{"compound": "orthorhombic (Pca2_1) Hf0.5Zr0.5O2(111) ferroelectric capacitor with Ru(0001) electrodes at zero bias", "system": "abrupt monodomain MFM stack, ordered alloy of 6 cation layers, hcp Ru strained to the ferroelectric, 1/2 additional H per terminal cation at the top electrode, P taken relative to cubic fluorite and pointing away from that electrode", "method": "r2SCAN+rVV10", "remark": "not checked against measurements", "shift of the top interface's electron barrier from the stoichiometric interface's [eV]": 0.08}
{"compound": "a shorted capacitor of polar (Pca21) Hf0.5Zr0.5O2 (001) between W(110) electrodes", "system": "8 cation planes thick, ordered alloy, bcc W strained to fit the film, abrupt single-domain model, polarization counted from cubic fluorite, with Nb in place of all the outermost cations and 1/2 O added for each outermost cation at its top interface, polarized toward the top interface", "method": "LDA on r2SCAN+rVV10 geometries", "remark": "not checked against measurements", "shift of the top interface's electron barrier from the stoichiometric interface's [eV]": -0.31}